Calculated properties

Compound; Space group; Case; Method; Remark; Result
MgCN₂ (magnesium carbodiimide); -; slab cut parallel to the (11-20) plane, ≈8 Å thick, Mg → Zn substitution at the outermost Mg sites; HISS+SOC; -; CBM depth below vacuum 1.8 eV
Ga₂AlB₂As₅; R3m; (11-20)-oriented surface, 5.6 Å thick; GAM; -; calculated energy gap 0.0 eV
Ti₈CN₄; R-3m; -; r²SCAN; -; N(E) within ~0.4 eV of EF 0.524 states/eV per atom
MgTiIrAl; F-43m; (110) surface, 4.4 Å film; v2-sregTM; -; CBM depth below vacuum 4.2 eV
HgZn₅Te₆; R3; Sb_Te (site 2 of 4), substitution level 1/12; PBEsol+D3; -; substitution energy 1.4 eV
Sn2GeS3; -; sheet; PBEsol; -; ΔHf -0.3 eV/atom
NiAuAgIn2; P3m1; neutral Ag-on-In antisite (next to 3 Ag, 3 Au, 3 In and 2 Ni), 30-atom cell, from the pure elements; r²SCAN; doubtful; ΔEf 0.6 eV
Rb₂OsO₄; I-42m; (101)-oriented surface, 15.2 Å thick; r²SCAN; -; surface formation energy 0.1 J m⁻²
Au₃InGaSb; P2₁/m; -; rev-vdW-DF2; -; N(E) within ~0.4 eV of EF 0.395 states/eV per atom
MnFe₆Ge₆; P6/mmm; -; LDA; -; "N(E) within ~0.4 eV of EF 0.945 states/eV per atom; spin polarization around the Fermi energy -51.61 %; maximum spin magnetic moment on a single atom 3.429 Bohr magnetons"
K2P3; Fmmm; neutral P vacancy (4-fold site), 30-atom cell, P-rich; LDA; doubtful: it includes the strain energy of another functional's geometry; ΔEf 1.2 eV
Mg4Zn3; R-3; neutral Zn vacancy, 28-atom cell, Zn-rich; HSE06; doubtful: it includes the strain energy of another functional's geometry; ΔEf 0.3 eV
AgCoF₄; P2/m; Ni_Co, substitution level 1/4; HISS; doubtful; calculated widest band gap in the vicinity of the Fermi level 1.084 eV
AlAsO₄ (aluminum orthoarsenate); P2₁; (100)-oriented surface, 13.3 Å thick; AM05; doubtful: a missing or small moment may come from starting with too little spin, or none; work function φ 7.2 eV
MgSc₂MnO₆; R-3; Na_Mg, substitution level 1/4; HSE06; -; "calculated widest band gap in the vicinity of the Fermi level 3.492 eV; calculated HOMO-LUMO gap 0.000 eV; net magnetic moment of the simulation cell (spin only) 11 Bohr magnetons; maximum spin magnetic moment on a single atom 2.954 Bohr magnetons"
SnGeBi₂Se₅; Cm; (010)-oriented surface, 11.6 Å thick; HSE06; -; surface formation energy 0.1 J m⁻²
AcFI2; -; sheet; r2SCAN+D4; -; ionization energy 7.0 eV
HfAgGe₂; P4/nmm; Sn_Ge (next to 4 Ge and 4 Hf), substitution level 1/16; HSE06; doubtful: it includes the strain energy of another functional's geometry; substitution energy 0.3 eV
Rb₂ScAgF₆; R-3; -; LDA; -; ΔHf -3.1 eV/atom
BaZnTiSe₄; -; slab cut parallel to the (100) plane, thickness ≈ 12 Å, indices referred to the ordered cell, S substituted for the outermost Se; HISS; -; ionization energy 6.6 eV
Cd₂SeS; P-4m2; -; HSE06@PBE; -; calculated energy gap 1.7 eV
KCdBiCl6; P312; (11-20) surface, 3.5 Å film; HSE06; -; ionization energy 7.8 eV
ZrPd₂O₆; P-31m; Ir_Pd, substitution level 1/6; HSE06; -; "calculated HOMO-LUMO gap 1.121 eV; net magnetic moment of the simulation cell (spin only) 1 Bohr magnetons; maximum spin magnetic moment on a single atom 0.706 Bohr magnetons"
HgZn₇SeTe₇; Pm; -; r²SCAN; -; "lattice parameter a 7.478 Å; lattice parameter b 4.314 Å; c-axis lattice parameter 14.21 Å"
Au₂GeBi₂; P-1; (010)-oriented surface, 6.0 Å thick; PBEsol; -; work function φ 4.3 eV
BaSr₂Ca₃; P4/mmm; (110)-oriented surface, 6.5 Å thick; r²SCAN; -; "mean NN distance 3.933 Å; shortest interatomic distance 3.917 Å"
Ta₆Ru₅Rh; -; slab cut parallel to the (100) plane, ~12 Å slab cut parallel to {110} of the tetragonal parent structure, with Co occupying the outermost Ru sites; r²SCAN; -; work function φ 4.2 eV
CaPbTi₂O₆; Amm2; neutral V_Ti, 30-atom supercell, referenced to the pure elements; r2SCAN+rVV10; -; ΔEf 13.7 eV
Y₂H₂ClI₃; P3m1; neutral V_Y (site 1 of 2), 32-atom supercell, referenced to the pure elements; MS1; doubtful: it includes the strain energy of another functional's geometry; ΔEf 9.1 eV
Mg₂ZrAgAuGa₂; P2/m; -; r²SCAN; -; "N(E) within ~0.4 eV of EF 0.405 states/eV per atom; ΔE_mix vs. R-3m Mg₂ZrAu₂Ga₂ and R-3m Mg₂ZrAg₂Ga₂ 2.739 meV per atom"
Na₂HgF₄; C2/m; (010)-oriented surface, 5.1 Å thick; r²SCAN; -; CBM depth below vacuum 3.8 eV
Li₂SnO₃ (lithium metastannate); Cmc2₁; (100)-oriented surface, 10.1 Å thick; optB88-vdW; -; calculated energy gap 2.6 eV